formula	space group	system	theory	remark	result
a 2-atom Au cluster on monolayer 1T-HfS2	-	lowest heaped or upright form	r²SCAN+rVV10	-	shortest intracluster Au–Au distance 2.48 Å; d_min to surface S 2.32 Å; qB(cluster) -0.13 e; net spin magnetisation of the cluster by Hirshfeld partitioning 0.0 μ_B; cluster–support adhesion energy, E_adh (gas-phase cluster fixed in the adsorbed geometry as reference, positive for binding) 1.49 eV
amorphous In-Ga-Zn oxide (In:Ga:Zn = 2:1:1)	-	O atom (bonded to 2 In and 1 Ga; 3.16 Å from the defect) at an O vacancy (charge 0; the missing O was bonded to 1 In, 1 Ga and 2 Zn; nearest metals In at 1.5 Å, Ga at 1.8 Å, Zn at 1.8 Å, Zn at 2.8 Å and Ga at 3.7 Å)	r2SCAN	not checked against measurements; a learned potential made the glass; with the core hole its sign may differ	initial-state chemical shift of the O 1s binding energy from its mean in the defect-free film -0.54 eV; O 1s BE shift (initial state only, same atom, defective minus pristine) -0.01 eV
Nb on the Ti site at the 180° ferroelectric domain wall on the (100) plane in tetragonal PbTiO3	-	coherently strained on SrTiO3, defect in the +1 charge state at (0.5, 0.5, 0.5) of the non-polar reference cell, areal defect density on the wall 1/65 Å⁻²	HSE06 on r²SCAN+rVV10 geometries	not checked against measurements; uncorrected for its images' field, which can attract the wall	defect-to-DW binding energy (positive means attraction) 0.033 eV; abs(E_domain 1 − E_domain 2) of the defect 0.001 eV
a-InGaZnO (In:Ga:Zn = 3:1:2)	-	Ga atom (bonded to 4 O; 3.60 Å from the defect) at interstitial H (charge -1; as H on metal; nearest metals Zn at 1.8 Å, In at 1.9 Å, In at 2.8 Å, Zn at 3.1 Å and Ga at 3.3 Å)	r2SCAN	not checked against measurements; a learned potential made the glass; usually not the lowest form at this charge; without the cell's charged background, about 0.2 eV higher per unit of positive charge; with the core hole its sign may differ	initial-state chemical shift of the Ga 1s binding energy from its mean in the defect-free film -0.06 eV; Ga 1s BE shift (initial state only, same atom, defective minus pristine) -0.03 eV
surface step AlI3* + ScI3* → AlI4* + ScI2* on the Al/Sc-terminated (111) face of Al3Sc	-	-	harmonic transition-state theory on RPBE//rev-vdW-DF2	the barrier may be too low, as DFT didn't follow the whole path; only an estimate, as no saddle converged	log₁₀(k1/s⁻¹), forward step, per site with θ = 1 for each adsorbed reactant, T = 200 °C -2.4; log₁₀(k1/s⁻¹), forward step, per site with θ = 1 for each adsorbed reactant, T = 300 °C 0.3; log₁₀(k1/s⁻¹), forward step, per site with θ = 1 for each adsorbed reactant, T = 400 °C 2.3
clean Rh(111) surface	-	O atom (bonded to H and O, and to Rh of the surface) of intact adsorbed H2O2, surface coverage 1.01 nm⁻²	r²SCAN on r²SCAN+rVV10 geometries	at best metastable, as a reacted form is lower	initial-state Bader charge of O (no core hole) -0.68 e; Bader atomic charge q(O) in the core-hole final state, hole charge counted -0.67 e; ΔN_Bader of the adsorbate (core-hole state minus ground state, overestimates charge transfer) 0.75
gas-phase dissociative electron attachment e⁻ + SiCl2(OEt) → SiCl(OEt) + Cl⁻	-	-	r²SCAN-D4//ωB97X-D3(BJ)	not checked against measurements	reaction threshold energy from thermochemistry at 0 K -0.57 eV
amorphous InGaZnO4	-	In atom (bonded to 6 O; 3.94 Å from the defect) at interstitial H (charge -1; as H on metal; nearest metals Ga at 1.6 Å, Zn at 1.8 Å, Zn at 2.9 Å, Ga at 3.1 Å and Zn at 3.5 Å)	LAK on r²SCAN geometries	such values missed their lab check, which had only other elements; a learned potential made the glass; usually not the lowest form at this charge; includes a lasting rearrangement of the glass	C_Q (e²qQ/h) of ¹¹⁵In -207 MHz
ordered Mg0.625Hg0.375	P63/mcm	crystal structure from r2SCAN	r²SCAN with spin–orbit coupling	-	average Fermi velocity 8.93 ×10⁵ m/s
AlClF2 adsorbed on the Al/Ni-terminated NiAl(110) surface	-	-	RPBE//rev-vdW-DF2	the same calculation in rev-vdW-DF2 missed its lab check on binding energies	ΔG of adsorption at 200 °C and a pressure of 10 Pa, harmonic adsorbate model 0.17 eV; ΔG of adsorption at 300 °C and a pressure of 10 Pa, harmonic adsorbate model 0.43 eV; ΔG of adsorption at 400 °C and a pressure of 10 Pa, harmonic adsorbate model 0.69 eV
Al–Sc pair (neutral atoms, isolated)	-	lowest electronic state obtained, classical binary collision, repulsive part of the potential only, energy in the centre-of-mass frame	scalar-relativistic ωB97M-V	not checked against measurements	diffusion cross section at 100 eV 3.26 Å²; diffusion cross section at 300 eV 1.75 Å²; diffusion cross section at 1000 eV 0.760 Å²; diffusion cross section at 3000 eV 0.333 Å²
face-centred cubic Cu(111) / F / face-centred cubic Cu(111) stack with F at 3 × 10¹⁴ cm⁻²	-	stacking from bottom to top, close-packed rows parallel, leads aligned	LAK + Landauer transport	the same calculation in r2SCAN missed its lab check on sharp joins of pure metals; an idealized interface	specific resistance 0.255 fΩ m²; mean electron reflectance 22.2 %; Landauer conductance per unit area 0.8696 ×10¹⁵ S/m²
N–Tl pair (neutral atoms, isolated)	-	b = 0 trajectory on the lowest electronic state found, as a function of relative translational energy	scalar-relativistic r²SCAN	not checked against measurements; lacks spin-orbit coupling, which matters here	minimum internuclear distance at a collision energy of 1 eV 1.660 Å; minimum internuclear distance at a collision energy of 3 eV 1.548 Å; minimum internuclear distance at a collision energy of 10 eV 1.359 Å; minimum internuclear distance at a collision energy of 30 eV 1.155 Å; minimum internuclear distance at a collision energy of 100 eV 0.910 Å
anatase-type TiO2 with a clean exposed (101) plane	-	ordered monolayer of the carboxylic acid C12H24O2 (R-COOH → RCOO* + H*, R = undecyl, H* on a surface anion)	rev-vdW-DF2	not checked against measurements; a small difference, which magnifies errors	ΔE per added molecule (2.58 → 3.45 molecules/nm², ΔE < 0 favorable) -2.2 eV; ΔE per added molecule (3.45 → 5.17 molecules/nm², ΔE < 0 favorable) -2.0 eV
one Na atom on free-standing monolayer InSe with one Se vacancy in the upper face	-	where it lands from below	r²SCAN+rVV10	this method missed its lab check	out-of-plane position relative to the sheet centre plane -4.45 Å
interstitial C at the asymmetric 40.5° grain boundary (5 -14 3)/(-5 -13 6) (Σ23) in bcc Mo	-	site ranked 8 of 82 from the most stable by a learned potential, 0.66 solute atoms per nm²	PBEsol + Landauer transport	the same calculation in r2SCAN missed its lab check on pure metals' clean boundaries	ΔRA relative to the clean boundary 0.073 fΩ m²; specific resistance 0.964 fΩ m²; mean reflection coefficient for electrons arriving from the (5 -14 3) grain 55.0 %; mean reflection coefficient for electrons arriving from the (-5 -13 6) grain 54.5 %; Landauer conductance per unit area 0.5681 ×10¹⁵ S/m²